First-principles data

one Au atom on free-standing graphene with a single C vacancy, where it lands; r²SCAN+rVV10 (remark: this method missed its lab check); distance from the sheet's mid-plane: 1.54 Å
Sn on free-standing 1L h-BN with a V_B whose 3 under-coordinated rim atoms are replaced by O, at its adsorption site; r²SCAN+rVV10 (remark: this method missed its lab check); distance from the sheet's mid-plane: 2.55 Å
one Ga atom on free-standing monolayer h-BN with a six-atom hole (one ring), where it lands; r²SCAN+rVV10 (remark: this method missed its lab check); distance from the sheet's mid-plane: 0.02 Å
one Li atom on free-standing monolayer 1H-MoS2 with a vacancy of one Mo and all its six S neighbours, where it lands; r²SCAN+rVV10 (remark: this method missed its lab check); distance from the sheet's mid-plane: 1.05 Å
one Ni atom on freestanding single-layer graphene hosting a DV(555-777) defect, at its adsorption site; r²SCAN+rVV10 (remark: this method missed its lab check); distance from the sheet's mid-plane: 1.64 Å
single Co adatom on a free-standing pristine 1T-PtSe₂ monolayer, at its adsorption site; r²SCAN+rVV10 (remark: this method missed its lab check); distance from the sheet's mid-plane: 2.57 Å
lone ruthenium atom on a free-standing one-layer 1H-MoS₂ membrane with one vacant S column (two S atoms missing), saddle-point geometry for through-sheet diffusion; r²SCAN+rVV10; distance from the sheet's mid-plane: 0.00 Å; Bader charge of Ru: -0.37 e; Hirshfeld moment of Ru: 0.91 μB; net spin moment: 2 μB; shortest Ru-Mo distance: 2.19 Å; deformation energy of the sheet: 3.68 eV
single Ag adatom on a free-standing h-BN monolayer containing a single B vacancy, at its adsorption site; r²SCAN+rVV10 (remark: this method missed its lab check); distance from the sheet's mid-plane: 1.54 Å
one Hf atom on a free-standing octahedral (1T) PtSe₂ monolayer missing one Se atom from the upper face and a nearest Se atom from the lower face, at its most stable site; r²SCAN+rVV10 (remark: a lower state that displaces an atom of the sheet isn't counted); distance from the sheet's mid-plane: 0.23 Å; Bader charge of Hf: 1.96 e; Hirshfeld moment of Hf: 0.00 μB; net spin moment: 0 μB; shortest Hf-Pt distance: 2.40 Å; shortest Hf-Se distance: 2.66 Å
free-standing defect-free H-phase MoS₂ monolayer with one Ti adatom, at 6% biaxial tensile strain, saddle-point geometry for through-sheet diffusion; r²SCAN+rVV10 (remark: the highest hop lies on one face, not in the crossing); distance from the sheet's mid-plane: 2.93 Å; Bader charge of Ti: 1.30 e; shortest Ti-S distance: 2.34 Å; shortest Ti-Mo distance: 3.11 Å; deformation energy of the sheet: 0.24 eV
one Zr atom on free-standing graphene with a Stone-Wales defect, at the transition state for passing through; r²SCAN+rVV10 (remark: the atom heals the defect); distance from the sheet's mid-plane: 0.41 Å; Bader charge of Zr: 2.05 e; shortest Zr-C distance: 2.03 Å; deformation energy of the sheet: 8.65 eV
single Fe adatom on a free-standing pristine 1H-MoSe₂ monolayer, at its adsorption site; r²SCAN+rVV10 (remark: this method missed its lab check); distance from the sheet's mid-plane: 2.59 Å